Formula & Symmetry & Functional & Elastic tensor component C44 [GPa] & Elastic tensor component C55 [GPa] & Elastic tensor component C66 [GPa] & Elastic tensor component C15 [GPa] & Elastic tensor component C25 [GPa] & Elastic tensor component C35 [GPa] \\
\hline
monoclinic Bi4 Mg1 O9 & P2/c & r2SCAN & 39.6 & 53.1 & 41.5 & -18.4 & -9.9 & -20.6 \\